Calculated properties

Task: estimate the DFT (PBEsol) result for BaYSe2F [P4/mmm, No. 123] (biaxially strained by -2% in the (001) plane).
Answer: E_strain 10.75 meV/atom and average in-plane normal stress (+ tensile, − compressive) -3.416 GPa

Task: estimate the PET-OMAD-S (machine-learned potential) result for PbSe2 [I4/mcm, No. 140] (uniaxial strain ∥ [100]: -1.5%).
Answer: E_strain 0.639 meV/atom and tension-positive uniaxial stress -0.525 GPa

Task: estimate the Hartree-Fock result for AgZn2GaSe4 [I-42m, No. 121] (uniaxial strain ∥ [110]: -2.4%).
Answer: E_strain 3.145 meV/atom and tension-positive uniaxial stress -1.582 GPa

Task: estimate the MACE-MPA-0 (machine-learned potential) result for CoPt4Ni [P4/mmm, No. 123] (+2.25% axial strain along [100] at fixed cross-section).
Answer: E_strain 8.044 meV/atom and tension-positive uniaxial stress 7.608 GPa